| compound | symmetry | method | result | experiment |
|---|---|---|---|---|
| AgPd$_2$RhSc$_4$ | R$\bar{3}$m | r2SCAN | states at the Fermi level 0.54 per eV per atom | - |
| strontium metaphosphate | P2$_1$/c | HSE06 | theoretical band gap 7.48 eV | SrP2O6 (amorphous): optical gap = 6.8 eV (VUV transmission edge) |
| SnTeS$_4$ | P2/m | r2SCAN+rVV10 | mean Bader basin volume (Sn) 14.7 Å³; mean Bader basin volume (Te) 19.4 Å³; mean Bader basin volume (S) 27.4 Å³ | - |
| Sr$_2$CuAs$_2$O$_8$ | C2/m | r2SCAN | elastic constant (C11) 123 GPa; elastic constant (C12) 45.5 GPa; elastic constant (C13) 33.9 GPa; elastic constant (C22) 167 GPa; elastic constant (C23) 27.5 GPa; elastic constant (C33) 88.6 GPa | - |